We ran PBEsol on orthorhombic PtK2Sb2 in Cmcm (remark: doubtful) and found that its harmonic mean of the directional hole effective masses is 1.692 m0.
When tetragonal AlMnSi in I4mm is calculated with HSE06 (remark: doubtful), the harmonic mean of the directional hole effective masses is 1.125 m0.